First-principles data

| Formula | Symmetry | Case | Functional | Remark | Result | observed |
|---|---|---|---|---|---|---|
| CsNO3 | Pmmn | ε_biax = +2% in the (100) plane, all other strains zero | HSE | - | theoretical VBM–CBM gap 5.2 eV | - |
| Al2Ta8SiGe | P422 | - | HSE | - | theoretical VBM–CBM gap 0.0 eV | - |
| Cu2ZnGeSe2STe | P1 | - | WC | doubtful: it includes the strain energy of another functional's geometry | E_mix (ref. Cu2ZnGeS3Te and Cu2ZnGeSe3Te, both Cm) 3.224 meV atom⁻¹ | - |
| Bi2ZnCaBa | Cmc2_1 | (001) biaxial strain, ε = +0.5% | HSE | - | theoretical VBM–CBM gap 0.4 eV | - |
| Ni5Mn | Cmmm | - | MACE-MPA-0 (machine-learned potential) | - | lowest optical-branch frequency at the BZ center (negative for an imaginary mode) 159.2 cm⁻¹ | - |
| PdTiS2 | R-3m | - | SOGGA | - | atomic volume 17 Å3/atom | - |
| VCo3S4 | P-43m | on the lattice of VCo3Se4 | GGA-PBEsol | without LO-TO splitting | highest Γ-point phonon frequency 469 cm⁻¹ | - |
| ZnLa3N | P4/mmm | - | GGA-PBEsol | - | lowest optical-branch frequency at the BZ center (negative for an imaginary mode) 76.13 cm⁻¹; ρph(300 K) in the ab plane 31.86 μΩ cm; phonon-limited resistivity along the c axis at 300 K 61.45 μΩ cm; electron-phonon mass enhancement parameter λ 0.658; electron mean free path at 300 K 3.490 nm | - |
| Ga6PAs4Sb | Pmm2 | - | GGA-PBEsol | without LO-TO splitting | highest Γ-point phonon frequency 341 cm⁻¹ | - |
| NbP2 | C2/m | - | PET-OMat-S (machine-learned potential) | - | lowest optical-branch frequency at the BZ center (negative for an imaginary mode) 152.9 cm⁻¹ | - |
| NbMg2N3 | C2/c | - | HSE | - | ρ_calc 4.171 g/cc; average nearest-neighbor distance 1.999 angstrom; cell length a 9.468 angstrom; length of lattice vector b 6.139 angstrom; lattice parameter c 5.683 angstrom; cell angle beta (conventional cell) 117.8 ° | - |
| PdO2 | P6_3mc | ε_biax = +1.5% in the (0001) plane, all other strains zero | M06-SX | - | theoretical VBM–CBM gap 3.0 eV | - |
| PdRuYSi2 | I-4m2 | - | GGA-PBEsol | - | C33 273.5 GPa; C44 91.27 GPa; Drude plasma energy ħω_p averaged over directions 4.168 eV; intraband plasma frequency ωp (E ∥ ab) 3.630 eV; free-carrier plasma energy in the c direction 5.076 eV; orientation-averaged ρλ product 15.26 10⁻¹⁶ Ω m² | - |
| MnSi2 | P6_422 | - | GGA-PBEsol | - | atomic volume 11 Å3/atom | - |
| LiBa4B3N6 | Im-3m | - | LDA | - | theoretical minimum direct band gap 2.410 eV | - |
| FeBaSO | P2_1/m | - | HSEsol | - | theoretical VBM–CBM gap 2.7 eV | - |
| CoPtSi | P4/nmm | - | GGA-PBEsol | - | density of states within about 0.2 eV of the Fermi energy 0.791 states/eV per atom; G_VRH 67.36 GPa; isotropic Young's modulus in the Voigt–Reuss–Hill (VRH) scheme 184.9 GPa; C11 312.2 GPa; C12 186.4 GPa; C13 206.2 GPa | - |
| CuSiAsTe | R3m | - | r²SCAN | - | theoretical VBM–CBM gap 0.0 eV | - |
| MgSiO3 | R32 | at 8 GPa | evGW0@r²SCAN | - | theoretical minimum direct band gap 9.338 eV | MgSiO3 (enstatite, Pbca) at ambient pressure: band gap 8.8 eV (300 K, normal-incidence specular reflectance) |
| ordered Mo0.5W0.5Si2 | Cmmm | - | rev-vdW-DF2 | - | density of states within about 0.2 eV of the Fermi energy 0.087 states/eV per atom | - |
| TaK3S4 | I-43m | - | LDA | without LO-TO splitting | highest Γ-point phonon frequency 425 cm⁻¹ | - |
| K2Li3I5 | C2/m | +1.8% shear strain between [001] and [010] | AM05 | - | theoretical minimum direct band gap 3.951 eV | - |
| HgCd4SeTe4 | R3m | - | Stillinger-Weber (force field) | without LO-TO splitting | highest Γ-point phonon frequency 234 cm⁻¹ | - |
| Cu3NiAl8 | Pm-3m | - | r²SCAN+rVV10 | - | atomic volume 15 Å3/atom | - |
| YTi2N3 | I4/mmm | on the lattice of YZr2N3 | r²SCAN | - | lowest optical-branch frequency at the BZ center (negative for an imaginary mode) -94.24 cm⁻¹ | - |
| Al6Co4NbTa | I4/mmm | ε_biax = +1% in the (100) plane, all other strains zero | GGA-PBEsol | without LO-TO splitting | highest Γ-point phonon frequency 381 cm⁻¹ | - |
| Pt2NbTaLa | I-4m2 | - | GGA-PBEsol | - | lowest optical-branch frequency at the BZ center (negative for an imaginary mode) 62.89 cm⁻¹ | - |
| Ru3Si2 | P-3m1 | - | GGA-PBEsol | without LO-TO splitting | highest Γ-point phonon frequency 375 cm⁻¹ | - |
| AuIn3P4 | I-42m | - | r²SCAN | - | density of states within about 0.2 eV of the Fermi energy 0.517 states/eV per atom | - |
| ZnCd3In2P2N8 | P1 | - | HISS | doubtful: it includes the strain energy of another functional's geometry | E_mix (ref. Zn2InPN4 and Cd2InPN4, both Pmn21) 13.51 meV atom⁻¹ | - |
| double perovskite WFeBa2O6 | Fm-3m | - | GGA-PBEsol | without LO-TO splitting | highest Γ-point phonon frequency 747 cm⁻¹ | - |
| BaCa2S3 | Immm | - | MACE-MPA-0 (machine-learned potential) | - | atomic volume 27 Å3/atom | - |